Calculated properties

Compound & Symmetry & Case & Theory & Result \\
\hline
Hg4C4PN7 & P1 & - & r2SCAN+rVV10 & volume 16 Å³/atom \\
BaSr2HfSn2O9 & P3m1 & - & MACE-MPA-0 (machine-learned potential) & volume 14 Å³/atom \\
V5Si & Cmmm & - & LDA & density of states within about 0.2 eV of the Fermi level 1.018 states/eV per atom \\
GaGeTe & C2/m & +2.25% uniaxial strain along [100], other dimensions held & LDA & calculated band gap 0.0 eV \\